First-principles data

PBE predicts that Co$_{2}$Ag$_{2}$SiGe$_{3}$ (Pm, #6) (remark: doubtful: it includes the strain energy of another functional's geometry) has a ΔE$_{mix}$ vs. Pmc21 CoAgSi$_{2}$ and Pmc21 CoAgGe$_{2}$ of -5.276 meV per atom.
r2SCAN+rVV10 predicts that Co$_{2}$Ag$_{2}$Si$_{3}$Ge (Pm, #6) (remark: doubtful: it includes the strain energy of another functional's geometry) has a ΔE$_{mix}$ vs. Pmc21 CoAgSi$_{2}$ and Pmc21 CoAgGe$_{2}$ of -2.553 meV per atom.